## OH-terminated amorphous SiO2 (4.1 OH nm⁻²), reaction Mo(CO)6 → Mo(CO)5* + CO at a full inhibitor layer of butanoic acid (bound by nPrCOOH + OH* → C4H7O2* + H2O; 3.4 per nm²), less one molecule per cell,, 1.45 nm² cell, gas at 10 Pa
transition-state theory on ωB97M-V//r²SCAN+rVV10 results
remark: not checked against measurements; one patch of a glass that a learned potential made; the slab has a lower form; with estimated vibrations
log10 of the site-normalized net reaction rate in s⁻¹ at 150 °C, with competing channels neglected: -8.0
log10 of the site-normalized net reaction rate in s⁻¹ at 250 °C, with competing channels neglected: -6.6
log10 of the site-normalized net reaction rate in s⁻¹ at 350 °C, with competing channels neglected: -5.6

## amorphous Si3N4 with 4.3×10¹⁴ cm⁻² NH2 and 4.3×10¹⁴ cm⁻² NH, reaction [C6H4N3]* + Ru(tmm)(CO)3 → [C6H4N3]Ru(tmm)(CO)2* + CO (Ru(tmm)(CO)3 = tricarbonyl(trimethylenemethane)ruthenium) at a full inhibitor layer of benzotriazole (bound by benzotriazole + NH2* → C6H4N3* + NH3; 3.4 per nm²), less one molecule per cell,, 1.16 nm² cell, gas at 10 Pa
transition-state theory on ωB97M-V//r²SCAN+rVV10 results
remark: not checked against measurements; from a constrained structure, not a true saddle; its edge-sharing tetrahedra may be unusually reactive; one patch of a glass that a learned potential made; the slab has a lower form; with estimated vibrations
log10 of the site-normalized net reaction rate in s⁻¹ at 150 °C, with competing channels neglected: -13.1
log10 of the site-normalized net reaction rate in s⁻¹ at 250 °C, with competing channels neglected: -10.7
log10 of the site-normalized net reaction rate in s⁻¹ at 350 °C, with competing channels neglected: -9.0

## bare W(110), reaction [C4H7O]* + Hf(MeCp)2Me(OMe) → Me* + [C4H7O]Hf(MeCp)2(OMe)* (Hf(MeCp)2Me(OMe) = methoxo(methyl)bis(methylcyclopentadienyl)hafnium) at a full inhibitor layer of butanal (bound by butanal → C4H7O* + ½ H2; 4.0 per nm²), 1.48 nm² cell, gas at 10 Pa
transition-state theory on rev-vdW-DF2//r²SCAN+rVV10 results
remark: not checked against measurements; a product has no bond to the surface, and might desorb; from a constrained structure, not a true saddle; with estimated vibrations
log10 of the site-normalized net reaction rate in s⁻¹ at 150 °C, with competing channels neglected: -28.5
log10 of the site-normalized net reaction rate in s⁻¹ at 250 °C, with competing channels neglected: -24.1
log10 of the site-normalized net reaction rate in s⁻¹ at 350 °C, with competing channels neglected: -21.0

## OH-terminated amorphous Al2O3 (7.2 OH nm⁻²), reaction [C2H5O]* + Mo(CO)6 → [C2H5O]Mo(CO)5* + CO at a full inhibitor layer of ethanol (bound by EtOH + OH* → C2H5O* + H2O; 5.4 per nm²), less one molecule per cell,, 1.11 nm² cell, gas at 10 Pa
transition-state theory on optB88-vdW//r²SCAN+rVV10 results
remark: not checked against measurements; one patch of a glass that a learned potential made; the slab has a lower form; with estimated vibrations
log10 of the site-normalized net reaction rate in s⁻¹ at 150 °C, with competing channels neglected: -11.7
log10 of the site-normalized net reaction rate in s⁻¹ at 250 °C, with competing channels neglected: -9.5
log10 of the site-normalized net reaction rate in s⁻¹ at 350 °C, with competing channels neglected: -8.0